{"compound": "CH3CH2OH(a) → CH3CH2O(a) + H(a) on Ru(0001) precovered with 1.3 1,5-COD/nm²", "system": "1.59 nm² cell, cod: 1,5-cyclooctadiene", "method": "RPBE//rev-vdW-DF2", "remark": "the reactant is unbound in this method, so this means little", "activation barrier from the adsorbed reactant [eV]": 0.71}
{"compound": "the reaction Rh(acac)(CO)2* → Rh(CH3C(O)CHC(CH2)O)(CO)2* + H* on Rh(111) precovered with 15.9 Zn per nm²", "system": "1.57 nm² cell, acac: acetylacetonate", "method": "optB88-vdW//rev-vdW-DF2", "remark": "the same calculation in rev-vdW-DF2 missed its lab check on clean surfaces' barriers", "activation barrier from the adsorbed reactant [eV]": 1.40, "energy of the transition state relative to the gas-phase reactant [eV]": 0.32}
{"compound": "the reaction Ir(hfac)(CO)2* → Ir(CO)2* + hfac* on Ir(111) precovered with 5.6 CO per nm²", "system": "1.61 nm² cell, hfac: hexafluoroacetylacetonate", "method": "RPBE//rev-vdW-DF2", "remark": "DFT didn't follow the whole path; the reactant is unbound in this method, so this means little", "activation barrier from the adsorbed reactant [eV]": 0.77}
{"compound": "reaction Mo((CH3)3CN)2(N(CH3)2)2* → Mo(CH3C(CH2)(CH3)N)((CH3)3CN)(N(CH3)2)2* + H* on Mo(321) precovered with 1.8 (CH3)3CN per nm²", "system": "surface cell area 1.67 nm²", "method": "r2SCAN+rVV10//rev-vdW-DF2", "remark": "the same calculation in rev-vdW-DF2 missed its lab check on clean surfaces' barriers; it may split as it lands", "activation barrier from the adsorbed reactant [eV]": 0.36}